crystal, case, theory, remark, segregation energy from a substitutional site in bulk Cu (negative if bound) [eV]
Nb-doped Cu Σ5 (310)[001] symmetric tilt grain boundary (fcc), "Cu-site substitution at the site of greatest compression, GB area per solute 0.81 nm²", r2SCAN meta-GGA, this method missed its lab check, 0.34